Calculated properties

Calculations on the point defect Na_Sr (site 2 of 2) in Sr₄RuGaO₈ [Cmmm, No. 65] (doped with 12.5% sodium) with DFT-LDA (remark: not the ground state) yield a M_tot per cell of 5 μB and a largest local magnetic moment (spin contribution) of 1.138 μB.
With DFT (PBEsol), we obtain for the (111) surface of USi3 [Pm-3m] (11.5 Å film) a work function Φ of 3.92 eV.